First-principles data

DFT-PBEsol gives boron incorporated on the carbon sublattice (BC) in Zr₂CN in R3̄m (x_B = 25%) a near-Fermi-level density of states (DOS, window half-width ≈ 0.4 eV) of 0.260 states/eV per atom.